First-principles data

1. Ru0.375Ta2.625N5 (Cmcm, no. 63), chemically disordered alloy: r2SCAN meta-GGA mean Ta–N NN distance 2.09 angstrom, mean Ru–N NN distance 2.07 angstrom
2. tetragonal Cu2 Mg1 O4 (I41/a, no. 88), C substituting for O (C_O): r²SCAN with HSE06 band edges (remark: further charges may be stable) charge-state transition level (+3/+1) referenced to the VBM 1.15 eV, charge-state transition level (+3/+1) under the CBM 0.97 eV
3. orthorhombic Ce1 Ga3 Pd1 (101) surface (Cmcm, no. 63), terminated by Ga over CePdGa: r2SCAN meta-GGA surface energy per unit area 1.24 J m⁻²
4. trigonal aluminum orthoarsenate (P3121, no. 152), Mo substituting for As (Mo_As): r²SCAN with HSE06 band edges unpaired-spin count for q = +1 0.00, unpaired-spin count for q = 0 1
5. scandium(III) oxide, V_O-mediated N_O diffusion, bixbyite, q=-1: RPA+ on r²SCAN's orbitals (remark: this method missed its lab check) 3D migration barrier 3.01 eV
6. LaOS (Cmce), (100) surface, ending in half a plane of S over La, from the bulk band edges: r2SCAN meta-GGA E_vac − E_CBM 3.72 eV
7. tetragonal As1 Ti1 Y1 (001) surface (P4/nmm, no. 129), terminated by Y over As: r2SCAN meta-GGA work function φ 2.61 eV
8. orthorhombic dichromium boride, neutral B vacancy (V_B), B-rich conditions: r2SCAN meta-GGA ΔE_f 2.69 eV
9. orthorhombic As1 Ca2 (Cmcm, no. 63): r²SCAN+rVV10 ΔH_f -1.09 eV/atom
10. zinc-blende CdS (F-43m), interstitial Ti: HSE06 hybrid DFT zero-phonon transition energy for hole capture by the q = +2 defect 1.19 eV, Franck–Condon shift for hole capture at charge +2 0.66 eV, average phonon energy for hole capture in charge state +2 35 meV, lower limit of the Huang-Rhys parameter for hole capture at q = +2 19.0, classical nonradiative hole-trapping barrier (defect charge +2 before capture) 0.10 eV, PL peak position for radiative hole capture by the +2 charge state 0.53 eV
11. monoclinic Al4 Mg1 O7 (001) surface (C2/c, no. 15), terminated by O over 2 O: r2SCAN meta-GGA out-of-plane displacement of outer oxygen atoms (positive away from the slab centre) -0.05 angstrom
12. monoclinic dysprosium(III) oxide (100) surface (C2/m, no. 12), terminated by O over Dy, from the bulk band edges: HSE06 hybrid DFT (remark: 4f levels left out) E_vac − E_CBM 0.70 eV